Calculations on Sc4Pd4AgAu3 [Imm2] with DFT-r2SCAN yield a volume per atom of 17.6 Å^3/atom.